GGA-PBEsol gives Al$_2$ScN$_3$ (P6$_3$mc) (in the unit cell of GaAl$_2$N$_3$) a hole mass (harmonic mean over directions) of 1.669 m_e.

mBJ predicts that HfAl$_2$PbO$_6$ (P4/mmm) (P = 6 GPa) has a hole mass (harmonic mean over directions) of 0.526 m_e.